* a single Au adatom at a B step (with a triangular microfacet) of Au(111): transition-state theory on r2SCAN+rVV10 (remark: this method missed its lab check on barriers) edge-diffusion jump rate per path along the base of the step at 25 °C 580000 s⁻¹, edge-diffusion jump rate per path along the base of the step at 100 °C 1.1e+07 s⁻¹, edge-diffusion jump rate per path along the base of the step at 250 °C 3.3e+08 s⁻¹, edge-diffusion jump rate per path along the base of the step at 400 °C 2.2e+09 s⁻¹
* bixbyite In2O3, Ga substitutional on In (Ga_In), S6-symmetric In site, neutral: r²SCAN on-site force constant of Ga along the softest direction 9.4 eV/Å², on-site force constant of Ga along the intermediate principal axis 13.9 eV/Å², largest eigenvalue of the on-site force-constant matrix of Ga 13.9 eV/Å²
* reaction 1/2 [RhCl(PF3)2]2(g) + 1/2 SiH4(g) → Rh(s) + 2 PF3(g) + 1/2 SiCl2(g) + H2(g): RPBE//rev-vdW-DF2 (remark: this method missed its lab check, putting depositions too far uphill) E_elec(products) − E_elec(reactants) 0.87 eV, free energy change of the reaction at 200 °C, 1 bar of each gas -1.15 eV, free energy change of the reaction at 300 °C, 1 bar of each gas -1.53 eV, free energy change of the reaction at 400 °C, 1 bar of each gas -1.90 eV
* the gas-phase dissociation NbF5(C2H4) → NbF5 + C2H4: B2GP-PLYP-D3(BJ)//ωB97X-D3(BJ) (remark: not checked against measurements) bond strength (BDE, 0 K) 0.38 eV
* GeCl4 adsorption complex on OH-covered amorphous HfO2, with 6.7 OH groups/nm², coverage 0.84 per nm², intact: RPBE-D3//r2SCAN+rVV10 (remark: not checked against measurements; one small patch, and a learned potential made the glass; at best metastable, as a reacted form is lower in r2SCAN+rVV10) E_slab+ads − E_slab − E_ads,free -0.79 eV
* a-MoO3 vs. a-SiO2 substrate pair (the former modeling Mo native oxide with 4.1 OH/nm², the latter with 4.1 OH/nm²), initial uptake of bis(acetylacetonato)dicarbonylruthenium with no inhibitor, precursor at 10 Pa: transition-state theory on HSE06-D3(BJ)//r2SCAN+rVV10 (no better than guessing on published processes) (remark: r2SCAN+rVV10 missed its lab check on sticking probabilities; first steps on ideal surfaces, not a film's selectivity; one patch of a glass that a learned potential made; the slab has a lower form; this approach missed its lab check on selectivity; uptake on SiO2 is rough; uptake on oxidised Mo is rough) decimal log of the ratio of uptake rates on oxidized Mo and on SiO2 at 250 °C 3.8, decimal log of the ratio of uptake rates on oxidized Mo and on SiO2 at 350 °C 2.1
* H loss from adsorbed CH2OH to give HCHO* and H* on β-Mo2N(001) with Mo/N termination: harmonic transition-state theory on r2SCAN+rVV10//rev-vdW-DF2 (remark: the same calculation in rev-vdW-DF2 missed its lab check on barriers) log10 of the backward rate constant in site⁻¹ s⁻¹ at 300 °C and unit coverages -0.9
* clean Mo(110) vs. a-Si3N4 bearing 4.3 NH2/nm² and 4.3 NH/nm², initial uptake of MoCl5 after the inhibitor (dimethylamino)trimethylsilane (100 Pa; a layer with a one-molecule gap in each cell wherever it stays), precursor at 10 Pa: transition-state theory on optB88-vdW//r2SCAN+rVV10 (no better than guessing on published processes) (remark: r2SCAN+rVV10 missed its lab check on sticking probabilities; first steps on ideal surfaces, not a film's selectivity; one patch of a glass that a learned potential made; the slab has a lower form; this approach missed its lab check on selectivity; uptake on Mo(110) may be too high; uptake on Si3N4 may be too high) orders of magnitude by which uptake on Mo(110) is faster than on Si3N4 at 250 °C 0.0, orders of magnitude by which uptake on Mo(110) is faster than on Si3N4 at 400 °C 0.0, orders of magnitude by which uptake on Mo(110) is faster than on Si3N4 at 550 °C 0.4
* one P atom filling a single Ir vacancy 0.8 Å beneath the Si-terminated (011) facet of IrSi, axes b < a < c, P relaxes off the site: rev-vdW-DF2 (remark: this method missed its lab check on pure metals; metastable, as the impurity lies lower away from the site; reference state: a whole plane shifted sideways, so it may depend on the slab's size) segregation energy ΔE_seg referenced to a like site 3.5 Å beneath the surface (negative values favour this site) -0.78 eV
* the reaction AlI3* → AlI2* + I* on Al/Ni-terminated NiAl(110) precovered with 12.8 Al per nm², 0.94 nm² cell: r2SCAN+rVV10//rev-vdW-DF2 (remark: the same calculation in rev-vdW-DF2 missed its lab check on clean surfaces' barriers) energy barrier for the surface reaction from the adsorbed initial state 0.33 eV, transition-state energy relative to the gas-phase reactant -1.48 eV
* polar orthorhombic (Pca21) Hf0.5Zr0.5O2 with Ga on 6.25% of the cation sites and compensating vacancies on 1.56% of the O sites, (001) film at 0% biaxial strain, one quasi-random Hf15Zr15Ga2O63 cell, uniform polarization reversal with oxygen crossing the cation planes, through Pbcm: GGA-PBEsol (remark: the same calculation in r2SCAN+rVV10 missed its lab check; real films switch at far lower fields) intrinsic Ec from the steepest slope of the path (forward) 16.6 MV/cm, intrinsic coercive field for backward switching, from the steepest slope of the energy path 14.7 MV/cm
* a-Ga-Zn-O (cation ratio Ga:Zn = 5:1), O atom (bonded to 3 Ga; 2.81 Å from the defect) at interstitial H (charge -1; as H on metal; nearest metals Ga at 1.5 Å, Ga at 1.8 Å, Ga at 3.0 Å, Ga at 3.1 Å and Ga at 3.2 Å): HSE06 on r2SCAN geometries (remark: such values missed their lab check; a learned potential made the glass; usually not the lowest form at this charge) NQCC C_Q for ¹⁷O 4.83 MHz